Simulation summary

Compound & Space group & Case & Method & Cleavage energy E$_{cl}$ [J/m^2] \\
\hline
Sb2OSSe & C2/m & sheet, 1 layer & MACE-MPA-0+D3(BJ) (machine-learned potential) & 0.5 \\
Ni$_2$BiS & Pmma & nanosheet, 1-layer-thick film & r²SCAN+rVV10 & 0.5 \\
Hf$_3$S$_4$Te$_2$ & C2/m & nanosheet, 2 monolayers & r²SCAN+D3(BJ) & 0.3 \\
Pt$_2$S$_3$Se & Cm & nanosheet, 1-layer-thick film & rVV10 & 0.5 \\
ZrSeHI & R3m & nanosheet, 3 monolayers & PET-MAD-S 1.6+D3(BJ) (machine-learned potential) & 0.4 \\
MgI$_2$ & R-3m & nanosheet, 1-layer-thick film & DFT-LDA & 0.1 \\
PtS2 & P63mc & sheet, 4 layers & DFT-LDA & 0.3 \\
TaMoS$_2$Se$_2$ & P2/m & nanosheet, 1-layer-thick film & r²SCAN+D3(BJ) & 0.5 \\